According to r2SCAN molecular dynamics, one impact of a neutral 75 eV Ar atom on Si(100)-(2×1), with one Cl on each dimer atom (incident along the normal, aimed at a point 0.1 Å from the highest atom, which is Cl, on a line that passes 0.10 Å from Cl 1.9 Å above the top and 0.67 Å from Si at the top, slab at 0 K, depths below the host's highest atom, negative above it) (remark: one trajectory, not a mean) has a ΔE_pot at 0.7 fs of -0.01 eV, a ΔE_pot at 4.1 fs of 0.07 eV, a ΔE_pot at 7.5 fs of 1.08 eV, a ΔE_pot at 11 fs of 7.98 eV, a ΔE_pot at 15 fs of 35.31 eV and a ΔE_pot at 16 fs of 38.68 eV. According to r2SCAN molecular dynamics, one impact of a neutral 25 eV Ar atom on F-dosed clean W(110), 14.2 F atoms/nm² (incident along the normal, aimed at a point 0.1 Å from the middle of the widest gap between the top atoms, on a line that passes 1.92 Å from F 1.6 Å above the top and 1.74 Å from F 1.2 Å above the top, slab at 0 K, depths below the host's highest atom, negative above it) (remark: one trajectory, not a mean) has a ΔE_pot at 1.2 fs of -0.03 eV, a ΔE_pot at 7.1 fs of 0.08 eV, a ΔE_pot at 13 fs of 1.00 eV, a ΔE_pot at 19 fs of 3.88 eV, a ΔE_pot at 26.8 fs of 9.21 eV and a ΔE_pot at 32.8 fs of 16.73 eV. At the r2SCAN molecular dynamics level, the recoil ejection of CuS from the surface of initially clean Cu(111) with 1.5 S atoms added per nm² (CuS kicked as a unit along the outward surface normal, shared ligands included, bound by 9 Cu-Cu and 2 S-Cu bonds, Cu 1.60 Å below the topmost atom, 0.66 nm² supercell, T = 0 K, one 9.019 eV recoil trajectory) shows a ΔE_pot at 13.61 fs of 0.98 eV, a ΔE_pot at 26.54 fs of 2.11 eV, a ΔE_pot at 39.99 fs of 3.18 eV, a ΔE_pot at 57.45 fs of 4.35 eV, a ΔE_pot at 74.33 fs of 5.18 eV and a ΔE_pot at 95.02 fs of 5.87 eV. According to r2SCAN molecular dynamics, the recoil ejection of Si(CH3)3 from the surface of amorphous SiO2 with 2.1 OSiMe3 and 2.1 OH per nm² (kick along the outward normal to the group Si(CH3)3 as a whole, which has 1 Si-O bond to the surface and whose Si lies 2.09 Å below the highest atom, 1.45 nm² cell at 0 K, one trajectory after a recoil of 11.59 eV) (remark: a learned potential made the glass) has a ΔE_pot at 104.8 fs of 8.12 eV and a ΔE_pot at 133.3 fs of 8.82 eV. At the r2SCAN molecular dynamics level, the recoil ejection of Zn from the surface of hydroxylated wurtzite ZnO(0001), with 5.6 bridging OH per nm² (single trajectory, Zn bonded to 4 O atoms of the slab and 2.37 Å lower than the highest atom, given 12.24 eV of kinetic energy along the outward normal, 1.08 nm² supercell, T = 0 K) shows a ΔE_pot at 91.23 fs of 8.56 eV, a ΔE_pot at 109.23 fs of 8.38 eV and a ΔE_pot at 127.23 fs of 8.73 eV. According to r2SCAN molecular dynamics, one impact of a neutral 50 eV Ar atom on pristine Ru(0001) (normal impact, in-plane distance from the aim point 0.77 Å for outermost-layer Ru and 1.30 Å for Ru at depth 2.0 Å, sample at 0 K, depths referenced to the topmost host atom, negative outward) (remark: one trajectory, not a mean) has a ΔE_pot at 130.2 fs of 23.87 eV and a ΔE_pot at 546.9 fs of 9.93 eV. At the r2SCAN molecular dynamics level, the recoil ejection of F from the surface of initially bare Al(111), then modified (added F: 3.6 per nm²) (kick along the outward normal to the F atom, which has 1 F-Al bond to the surface and is outermost, 0.83 nm² cell at 0 K, one trajectory after a recoil of 7.732 eV) shows a ΔE_pot at 6.33 fs of 1.62 eV, a ΔE_pot at 13.78 fs of 3.29 eV, a ΔE_pot at 21.23 fs of 4.26 eV, a ΔE_pot at 32.03 fs of 5.12 eV, a ΔE_pot at 44.91 fs of 5.63 eV and a ΔE_pot at 59.46 fs of 6.00 eV. At the r2SCAN molecular dynamics level, the recoil ejection of O from the surface of bare amorphous Al2O3 (kick along the outward normal to the O atom, which has 2 O-Al bonds to the surface and is outermost, 1.11 nm² cell at 0 K, one trajectory after a recoil of 11.21 eV) (remark: a learned potential made the glass) shows a ΔE_pot at 4.73 fs of 1.40 eV, a ΔE_pot at 10.04 fs of 4.15 eV, a ΔE_pot at 15.4 fs of 6.14 eV, a ΔE_pot at 23.35 fs of 7.36 eV, a ΔE_pot at 32.5 fs of 8.02 eV and a ΔE_pot at 44.69 fs of 8.62 eV.